Simulation summary

Within r2SCAN, harmonic, MnNi<sub>3</sub>Ge<sub>2</sub> (P6<sub>3</sub>/mmc) is found to have a lowest optical phonon at Γ (negative if imaginary) by r2SCAN of 64 cm⁻¹, a highest phonon at Γ without the LO shift by r2SCAN of 275 cm⁻¹, a lowest phonon among the waves that double the cell (negative if imaginary) by r2SCAN of 36 cm⁻¹, a most imaginary phonon (negative, or 0 if there is none) by r2SCAN of 0 cm⁻¹, a top of the phonon spectrum by r2SCAN of 292 cm⁻¹ and a mean phonon frequency by r2SCAN of 172 cm⁻¹.

Within PBEsol, a Pd<sub>13</sub>Al<sub>2</sub>(010) slab (C2/m) is found to have a work function of 4.79 eV.

a K<sub>6</sub>Si<sub>2</sub>O<sub>7</sub>(110) slab (P2<sub>1</sub>/c) was studied in r2SCAN, where its surface energy equals 0.55 J/m².

Within the study of doping limits (r2SCAN+rVV10, against HSE06's band edges), Hg2Cd2ZnSe5 (I-4m2) is found to have a n-type doping limit below the conduction-band bottom of -0.48 eV, a p-type doping limit above the valence-band top of -0.05 eV and a lower doping limit of -0.48 eV.

Within r2SCAN, against HSE06's band edges, an interstitial Se atom (Se<sub>i</sub>) in BaTi<sub>4</sub>O<sub>9</sub> (Pmmn) is found to have a defect's donor level, below the conduction-band bottom of 1.65 eV, a defect's acceptor level, above the valence-band top of 2.96 eV and a defect's deepest level, from the nearer band edge of 2.13 eV.

Within r2SCAN, a Zr<sub>2</sub>NbSi<sub>2</sub>(100) slab (P4/mbm) is found to have a surface energy of 2.43 J/m².

Within r2SCAN+rVV10, MgAuGa (P-62m) is found to have a bulk modulus of 91 GPa.

an YZrRu<sub>2</sub>(210) slab (P4/mmm) was studied in r2SCAN+rVV10, where its work function equals 3.60 eV.

MgZnS<sub>2</sub> (P-4m2) was studied in r2SCAN, where its density equals 3.03 g/cm³, its energy above competing phases equals 31 meV/atom and its cohesive energy equals 3.57 eV/atom.

Pb<sub>2</sub>Mn<sub>3</sub>O<sub>8</sub> (R-3m) was studied in r2SCAN+rVV10, where its barrier to sliding equals 8.07 meV/Å² and its barrier to sliding, at the harder gap if there are two equals 8.07 meV/Å².

Ti<sub>4</sub>CN<sub>3</sub> (R-3m) was studied in r2SCAN, where its surface energy of the lowest termination of the easiest face at the N-rich limit equals 1.57 J/m² and its work function of the lowest termination of the easiest face at the N-rich limit equals 3.04 eV.

Within optB86b-vdW, Na2CdSn (P63/mmc) is found to have a formation energy of -0.22 eV per atom.